First-principles data

clean β-Ga2O3(010) slab, N atom (in C4H12NSi; bonded to 2 C and Si, and to Ga of the surface) of reacted SiMe2(NMe2)2 (split into C4H12NSi (on Ga and O) and C2H6N (on Ga)), coverage 0.73 per nm²; HSE06 ΔSCF on r2SCAN+rVV10 geometries (remark: its lab check passed, but had no case like this; the surface is metastable, as it has a lower form; other products may be lower); N 1s core-level binding energy (CLBE, from the surface's pre-adsorption vacuum level, aligned to one measured peak): 405.50 eV
Ru(0001)-(2×2) with 0.25 ML of O in hcp sites, N atom (bonded to 2 C and Si) of intact adsorbed SiH3(NEt2), coverage 0.99 per nm²; r2SCAN ΔSCF on r2SCAN+rVV10 geometries (remark: its lab check passed, but had no case like this; at best metastable, as a reacted form is lower; the hole is probably overscreened in this small cell); EB(N 1s) (EF = 0, calibrated to one experimental line): 398.13 eV
bare AlN(10-10), N atom (in C6H14N; bonded to 2 C, and to Al of the surface) of the adsorbed product of the step SiH3(NiPr2) → SiH3* + NiPr2*, coverage 1.08 per nm²; r2SCAN ΔSCF on r2SCAN+rVV10 geometries (remark: its lab check passed, but had no case like this; the product may have lower forms); N 1s core-level binding energy (CLBE, from the surface's pre-adsorption vacuum level, aligned to one measured peak): 402.62 eV; N 1s binding energy shift relative to the substrate peak: 1.51 eV; initial-state contribution to the N 1s core-level shift relative to the substrate peak: 1.22 eV; N 1s XPS shift due to final-state effects, measured from the substrate's own peak: 0.29 eV
hydroxylated (0001) slab of wurtzite ZnO (bridging OH: 5.6 nm⁻²), N atom (in C4H13N2OSn; bonded to 2 C and Sn, and to Zn of the surface) of the adsorbed product of the step O-Sn(NMe2)3* + H2O → O-Sn(NMe2)2(OH)* + HNMe2 (earlier: Sn(NMe2)4 binds at O-H and loses NMe2 as HNMe2), coverage 0.92 per nm²; r2SCAN ΔSCF on r2SCAN+rVV10 geometries (remark: its lab check passed, but had no case like this; the slab has an unscreened polarization field; the slab's own field lowers the top's lines by roughly 0.2 eV against the substrate's; the product may have lower forms); N 1s core-level binding energy (CLBE, from the surface's pre-adsorption vacuum level, aligned to one measured peak): 401.43 eV
nitrided SiO2 on 4H-SiC(11-20), N atom (bonded to 1 H at 1.03 Å and 3 Si at 1.83 to 1.90 Å; bonded to the added H; 0.8 Å into the 4H-SiC from the interface) at interstitial H (charge +1; at the interface) in a stack; r2SCAN ΔSCF on HSE06 geometries (remark: atoms' shifts narrowly missed their lab check; one small model of the interface); N 1s XPS peak position in binding energy (4H-SiC VBM at zero, calibrated to one measured peak): 399.30 eV
GaN(10-10), with one NH2 on each top Ga and one H on each top N, surface N atom (bonded to 2 H, and to C of the adsorbate; accepting an H bond from N, donating an H bond to N; 0.9 Å above the adsorbate-free surface's top heavy atom) beside reacted CO (turned into CH2NO (with NH2 from the slab, on Ga)), coverage 1.01 per nm²; r2SCAN ΔSCF on r2SCAN+rVV10 geometries (remark: its lab check passed, but had no case like this; other products may be lower); N 1s core-level binding energy (CLBE, from the surface's pre-adsorption vacuum level, aligned to one measured peak): 403.69 eV; N 1s binding energy shift relative to the substrate peak: 2.62 eV; initial-state contribution to the N 1s core-level shift relative to the substrate peak: 0.88 eV; N 1s XPS shift due to final-state effects, measured from the substrate's own peak: 1.74 eV
dimer-reconstructed Si0.5Ge0.5(100) bearing OH on Si and H on Ge in all dimers, in an alternating left-right pattern along the row, N atom (bonded to 2 C and Hf, and to Si of the surface) of intact adsorbed Hf(NMe2)4, coverage 0.82 per nm²; PBEsol ΔSCF on r2SCAN+rVV10 geometries (remark: its lab check passed, but had no case like this; one random arrangement of the alloy; at best metastable, as a reacted form is lower); N 1s core-level binding energy (CLBE, from the surface's pre-adsorption vacuum level, aligned to one measured peak): 403.58 eV
hydroxylated bixbyite In2O3(111), with 3.4 bridging OH per nm², N atom (in C4H13N2OSn; bonded to 2 C and Sn; accepting an H bond from O) of the adsorbed product of the step O-Sn(NMe2)3* + H2O → O-Sn(NMe2)2(OH)* + HNMe2 (earlier: Sn(NMe2)4 binds at O-H and loses NMe2 as HNMe2), coverage 0.56 per nm²; HSE06 ΔSCF on r2SCAN+rVV10 geometries (remark: its lab check passed, but had no case like this; the product may have lower forms); N 1s core-level binding energy (CLBE, from the surface's pre-adsorption vacuum level, aligned to one measured peak): 402.75 eV
clean rutile TiO2(110) surface, N atom (in C6H14N; bonded to 2 C, and to Ti of the surface) of the adsorbed product of the step SiH3(NiPr2) → SiH3* + NiPr2*, coverage 0.87 per nm²; HSE06 ΔSCF on r2SCAN+rVV10 geometries (remark: its lab check passed, but had no case like this; the product may have lower forms); N 1s core-level binding energy (CLBE, from the surface's pre-adsorption vacuum level, aligned to one measured peak): 403.35 eV
bare InP(110) surface, N atom (in C6H18N3Sn; bonded to 2 C and Sn) of reacted Sn(NMe2)4 (split into C6H18N3Sn (on In) and C2H6N (on P)), coverage 0.68 per nm²; HSE06 ΔSCF on r2SCAN+rVV10 geometries (remark: its lab check passed, but had no case like this; other products may be lower); N 1s core-level binding energy (CLBE, from the surface's pre-adsorption vacuum level, aligned to one measured peak): 402.18 eV
NH2- and NH-covered beta-phase Si3N4(0001) (6.0 and 6.0 per nm², respectively), N atom (in a molecule with no bond to the surface; bonded to H, C and Si; one of 2 alike) of intact adsorbed SiH2(NHtBu)2, coverage 0.67 per nm²; r2SCAN ΔSCF on r2SCAN+rVV10 geometries (remark: its lab check passed, but had no case like this); N 1s core-level binding energy (CLBE, from the surface's pre-adsorption vacuum level, aligned to one measured peak): 402.19 eV; N 1s binding energy shift relative to the substrate peak: 1.77 eV; initial-state contribution to the N 1s core-level shift relative to the substrate peak: 1.01 eV; N 1s XPS shift due to final-state effects, measured from the substrate's own peak: 0.76 eV
hydroxylated monoclinic ZrO2 (-111) facet with 4.5 μ-OH groups per nm², N atom (bonded to 2 C and Zr, and to Zr of the surface; one of 2 alike) of intact adsorbed Zr(NEtMe)4, coverage 0.75 per nm²; PBEsol ΔSCF on r2SCAN+rVV10 geometries (remark: its lab check passed, but had no case like this; a bond of the surface opens); N 1s core-level binding energy (CLBE, from the surface's pre-adsorption vacuum level, aligned to one measured peak): 402.39 eV
hydroxylated monoclinic HfO2(001), with 7.6 bridging OH per nm², N atom (in C11H24HfN3; bonded to 2 C and Hf; accepting an H bond from O) of reacted HfCp(NMe2)3 (turned into C11H24HfN3 (with H from the slab, on Hf and O)), coverage 0.95 per nm²; HSE06 ΔSCF on r2SCAN+rVV10 geometries (remark: its lab check passed, but had no case like this; other products may be lower); N 1s core-level binding energy (CLBE, from the surface's pre-adsorption vacuum level, aligned to one measured peak): 403.46 eV
α-cristobalite SiO2(101) with 4.9 Q³ silanols/nm², N atom (in C6H17N3Zr; bonded to 2 C and Zr; N-C 1.35 to 1.46 Å, N-Zr 2.10 Å) of the adsorbed product of the step O-Zr(NMe2)3* + H → O-Zr(NMe2)2(NMeCH2)* + H2 (earlier: Zr(NMe2)4 binds at O-H and loses NMe2 as HNMe2), coverage 0.61 per nm²; HSE06 ΔSCF on r2SCAN+rVV10 geometries (remark: its lab check passed, but had no case like this; the product may have lower forms); N 1s core-level binding energy (CLBE, from the surface's pre-adsorption vacuum level, aligned to one measured peak): 403.47 eV
NH/TiN(111) (1 ML, bulk-continuation N sites), surface N atom (bonded to 3 Ti, and to Ti of the adsorbate; 0.1 Å above the adsorbate-free surface's top heavy atom) beside the adsorbed product of the step N-H* + TiF4 → N-TiF3* + HF, coverage 1.08 per nm²; PBEsol ΔSCF on r2SCAN+rVV10 geometries (remark: its lab check passed, but had no case like this; an idealized termination; the product may have lower forms); EB(N 1s) (EF = 0, calibrated to one experimental line): 396.69 eV; N 1s binding energy shift relative to the substrate peak: -0.74 eV
m-phase HfO2(010) film between TiN(001) contacts, N atom (bonded to 4 Ti at 2.05 to 2.10 Å and 1 La at 2.52 Å; bonded to the added La; in the electrode's outer plane) at La on Ti's site (1.0 Å outside the electrode's outer plane) in a stack; PBEsol ΔSCF on r2SCAN geometries (remark: atoms' shifts narrowly missed their lab check; one small model of the interface; the stack has a lower, rebuilt form; includes a wider rearrangement of the stack); N 1s core-electron binding energy (CEBE) from the Fermi level, with one-line calibration to experiment: 396.64 eV; EB(N 1s) − mean EB(N 1s, defect-free electrode interior): -0.62 eV; nitrogen 1s chemical shift excluding final-state screening, referred to the average photoemission line inside the electrode when the defect is not present: -0.59 eV; screening term of ΔBE(N 1s) vs. avg. BE inside the electrode without the defect: -0.03 eV
bare Cu2O(111), N atom (bonded to 2 H and C, and to Cu of the surface) of intact adsorbed aniline, coverage 0.81 per nm²; HSE06 ΔSCF on r2SCAN+rVV10 geometries (remark: its lab check passed, but had no case like this; another termination may be more stable; the surface is metastable, as it has a lower form; includes a rearrangement of the slab); N 1s core-level binding energy (CLBE, from the surface's pre-adsorption vacuum level, aligned to one measured peak): 406.25 eV
uncovered (111) face of iridium, N atom (in C8H24N4Ta; bonded to 2 C and Ta, and to Ir of the surface; one of 2 alike) of the adsorbed product of the step Ta(NMe2)5 → Ta(NMe2)4* + NMe2*, coverage 0.98 per nm²; PBEsol ΔSCF on r2SCAN+rVV10 geometries (remark: its lab check passed, but had no case like this; the product may have lower forms); EB(N 1s) (EF = 0, calibrated to one experimental line): 398.45 eV
monoclinic ZrO2(010) between TiN(001) electrodes with 5.5 more O per nm², added N atom (bonded to 1 N at 1.36 Å, 2 Ti at 2.00 to 2.03 Å and 1 Zr at 2.35 Å; 0.7 Å outside the electrode's outer plane) at N on O's site (0.7 Å outside the electrode's outer plane) in a stack; r2SCAN ΔSCF (remark: atoms' shifts narrowly missed their lab check; one small model of the interface; includes a wider rearrangement of the stack; atoms move off their sites); N 1s core-electron binding energy (CEBE) from the Fermi level, with one-line calibration to experiment: 397.48 eV; EB(N 1s) − mean EB(N 1s, defect-free electrode interior): 0.30 eV
clean, distorted cubic TaN(100) surface, N atom (bonded to H and 2 C, and to Ta of the surface) of intact adsorbed pyrrole, coverage 0.65 per nm²; RPBE ΔSCF on r2SCAN+rVV10 geometries (remark: its lab check passed, but had no case like this; the thin slab distorts; the surface is metastable, as it has a lower form; the slab is probably too thin, so it may be 0.4 eV off); EB(N 1s) (EF = 0, calibrated to one experimental line): 400.00 eV; N 1s binding energy shift relative to the substrate peak: 1.55 eV
uncovered (111) face of copper, N atom (in C8H24N4Ta; bonded to 2 C and Ta; one of 4 alike) of the adsorbed product of the step Ta(NMe2)5 → Ta(NMe2)4* + NMe2*, coverage 1.14 per nm²; r2SCAN ΔSCF on r2SCAN+rVV10 geometries (remark: its lab check passed, but had no case like this; the product may have lower forms; the hole is probably overscreened in this small cell); EB(N 1s) (EF = 0, calibrated to one experimental line): 399.01 eV
hydroxylated (111) surface of bixbyite-type Y2O3 with a bridging OH coverage of 3.1 nm⁻², N atom (in C6H18N3Ti; bonded to 2 C and Ti) of the adsorbed product of the step O-H* + Ti(NMe2)4 → O-Ti(NMe2)3* + HNMe2, coverage 0.52 per nm²; HSE06 ΔSCF on r2SCAN+rVV10 geometries (remark: its lab check passed, but had no case like this; the product may have lower forms); N 1s core-level binding energy (CLBE, from the surface's pre-adsorption vacuum level, aligned to one measured peak): 402.43 eV
bare (100)-oriented germanium surface with asymmetric dimers in a primitive (2×2) pattern, N atom (in C6H18N3Ti; bonded to 2 C and Ti; one of 2 alike) of the adsorbed product of the step Ti(NMe2)4 → Ti(NMe2)3* + NMe2*, coverage 0.78 per nm²; HSE06 ΔSCF on r2SCAN+rVV10 geometries (remark: its lab check passed, but had no case like this; the product may have lower forms); N 1s core-level binding energy (CLBE, from the surface's pre-adsorption vacuum level, aligned to one measured peak): 403.14 eV
TiN(001)/amorphous Al2O3/TiN(001), N atom (bonded to 6 Ti at 2.10 to 2.12 Å; 3.0 Å from the defect's centre; 2.1 Å into the electrode from the electrode's other outer plane) at O on N's site (4.2 Å into the electrode from the electrode's outer plane) in a stack; PBEsol ΔSCF on r2SCAN geometries (remark: atoms' shifts narrowly missed their lab check; one small model of the interface; the stack has a lower, rebuilt form); N 1s core-electron binding energy (CEBE) from the Fermi level, with one-line calibration to experiment: 397.55 eV; EB(N 1s) − mean EB(N 1s, defect-free electrode interior): 0.19 eV; nitrogen 1s chemical shift excluding final-state screening, referred to the average photoemission line inside the electrode when the defect is not present: 0.12 eV; screening term of ΔBE(N 1s) vs. avg. BE inside the electrode without the defect: 0.07 eV